Calculated properties

compound & symmetry & case & theory & E$_{vac}$ − E$_{F}$ [eV] \\
\hline
alpha-Bi2Pd & C2/m & (110) surface, 8.2 Å film & r2SCAN meta-GGA & 4.23 \\